DFT results

Q: What does r²SCAN+rVV10 give for the reaction Ta(NtBu)(NEt2)3 → Ta(NtBu)(NEt2)2* + NEt2* (dissociative adsorption) on clean (100) surface of TiN (cell cross-section 1.16 nm² parallel to the surface)?
A: The zero-point energy correction to the adsorption energy before reaction is 0.00 eV and the zero-point vibrational energy (ZPVE) correction to the reaction energy of the product relative to the separated reactants is -0.02 eV.

Q: What does r²SCAN+rVV10 give for the reaction N-H* + AlMe2Cl → N-AlMe2* + HCl (first ligand exchange) on β-Si3N4(0001) functionalized with 6.0 NH2 and 6.0 NH per square nanometer (calculated in a cell of 1.50 square nanometers)?
A: The zero-point energy correction to the adsorption energy before reaction is 0.05 eV and the ΔZPE (separated reactants → separated products) is -0.11 eV.

Q: What does r²SCAN+rVV10 give for the reaction O-WCl4* + H2S → O-WCl3(SH)* + HCl (co-reactant's ligand exchange; following O-H* + WCl5 → O-WCl4* + HCl; the grafted W is bonded to one O and one OH of the surface) on hydroxylated (101) surface of α-cristobalite SiO2, 4.9 OH nm⁻², all single silanols (cell cross-section 1.63 nm² parallel to the surface)?
A: The zero-point energy correction to the adsorption energy before reaction is 0.08 eV and the ΔZPE of reaction (separated reactants → separated products) is -0.02 eV.

Q: What does r²SCAN+rVV10 give for the reaction H2 → H* + H* (dissociative adsorption) on clean Ti(0001) (cell cross-section 1.19 nm² parallel to the surface) (remark: may bind too weakly, as it quenches the slab's magnetism in r2SCAN+rVV10; r2SCAN+rVV10's magnetism here may be an artefact)?
A: The zero-point energy correction to the adsorption energy before reaction is 0.07 eV.

Task: estimate the r²SCAN+rVV10 result for the ligand transfer F* + NbCl5 → Cl* + NbFCl4, which hands Cl to a top Al atom (originally bonded to 2 O and 2 F) on F-terminated α-Al2O3(0001) (10.2 F/nm²) (simulation cell with a 1.37 nm² cross-section parallel to the surface) (remark: the starting site has a lower form).
Answer: zero-point correction to the adsorption energy before reaction 0.03 eV and ΔZPE of reaction (separated reactants → separated products) -0.01 eV

Task: estimate the r²SCAN+rVV10 result for the etch step (*C)2(*CH)CH + I(g) → (*C)2(*CH)C• + HI(g) (I• taking H) on H-terminated diamond(100)-(2×1) with one H per dimer atom (simulation cell with a 1.01 nm² cross-section parallel to the surface) (remark: the gas has taken charge in one state, which semilocal DFT tends to put too low; without the halogen atom's spin-orbit coupling).
Answer: zero-point correction to the adsorption energy before reaction -0.02 eV

Task: estimate the r²SCAN+rVV10 result for the etch step *GeF + HF(g) → *GeF-F + H (on 1 O) (HF splitting its H-F bond; once the site has reacted with 1 HF) on pristine rutile GeO2(110) (computational cell spanning 1.07 nm² in the surface plane) (remark: sensitive to the slab's thickness).
Answer: ZPE correction to the reactant adsorption energy 0.09 eV

Task: estimate the r²SCAN+rVV10 result for the reaction SiF4(g) → SiF3* + F* (dissociative adsorption) at two neighbouring top atoms (bare C and bare C) on otherwise H-covered 4H-SiC(000-1) (0.98 nm² cell).
Answer: zero-point energy correction to the adsorption energy before reaction 0.01 eV and zero-point vibrational energy (ZPVE) correction to the reaction energy of the product relative to the separated reactants 0.04 eV

Task: estimate the r²SCAN+rVV10 result for the etch step NF3(g) → 3 F (each on 3 Nb) + N (on 3 Nb) (NF3 breaking its N-F bond) on clean Nb(110) (simulation cell with a 1.23 nm² cross-section parallel to the surface).
Answer: zero-point correction to the adsorption energy before reaction -0.01 eV and zero-point vibrational energy correction to the reaction energy, separated reactants to product -0.02 eV

Q: What does r²SCAN+rVV10 give for the etch step (*Ge)(*GeH)2Ge(OH) + H2O(g) → (*GeH)2Ge(OH)2 + *GeH (H2O breaking the Ge-Ge back bond) on hydrogen-terminated germanium (110) with one Ge-H bond per top-layer atom (computational cell spanning 1.36 nm² in the surface plane)?
A: The ZPE correction to the reactant adsorption energy is 0.07 eV and the change in zero-point energy from the separated reactants to the product is -0.02 eV.

Q: What does r²SCAN+rVV10 give for the reaction O-H* + Ta(NtBu)(NEt2)3 → O-Ta(NtBu)(NEt2)2* + HNEt2 (first ligand exchange) on amorphous HfO2 with 6.7 OH per nm² (1.19 nm² cell) (remark: one patch of a glass that a learned potential made)?
A: The zero-point energy correction to the adsorption energy before reaction is 0.00 eV.

Q: What does r²SCAN+rVV10 give for the reaction TiCl4 → TiCl3* + Cl* (dissociative adsorption) on bare Cu2O(111) (1.24 nm² cell) (remark: includes a rearrangement of the surface; other bonds change too)?
A: The zero-point energy correction to the adsorption energy before reaction is 0.01 eV.